Computed values

crystal  space group  case  theory  remark  result
NpAc6O12  #148  temperature: 300, grain: 50, mass of: Ac, mass: 164.9  Boltzmann equation in r2SCAN, with Ac's mass set to 164.9  without scattering by spins  mean lattice thermal conductivity at 300 K by the Boltzmann equation in r2SCAN, with one element's mass changed 4.48 W/(m K); lattice thermal conductivity in its best direction at 300 K by the Boltzmann equation in r2SCAN, with one element's mass changed 4.95 W/(m K); lattice thermal conductivity in its worst direction at 300 K by the Boltzmann equation in r2SCAN, with one element's mass changed 4.25 W/(m K); ratio of the best direction's lattice thermal conductivity to the worst's at 300 K by the Boltzmann equation in r2SCAN, with one element's mass changed 1.16; mean lattice thermal conductivity with one isotope of each element at 300 K by the Boltzmann equation in r2SCAN, with one element's mass changed 4.48 W/(m K); lattice thermal conductivity along a at 300 K by the Boltzmann equation in r2SCAN, with one element's mass changed 4.25 W/(m K)
NdZnSbO  P4/nmm  temperature: 300, grain: 20, mass of: Sb, mass: 74.9  Boltzmann equation in r2SCAN, with Sb's mass set to 74.9  -  mean lattice thermal conductivity at 300 K by the Boltzmann equation in r2SCAN, with one element's mass changed 4.06 W/(m K); lattice thermal conductivity in its best direction at 300 K by the Boltzmann equation in r2SCAN, with one element's mass changed 5.09 W/(m K); lattice thermal conductivity in its worst direction at 300 K by the Boltzmann equation in r2SCAN, with one element's mass changed 2.01 W/(m K); ratio of the best direction's lattice thermal conductivity to the worst's at 300 K by the Boltzmann equation in r2SCAN, with one element's mass changed 2.53; mean lattice thermal conductivity with one isotope of each element at 300 K by the Boltzmann equation in r2SCAN, with one element's mass changed 4.10 W/(m K); mean width of the phonons, as a share of their frequency, at 300 K by the Boltzmann equation in r2SCAN, with one element's mass changed 3.00 %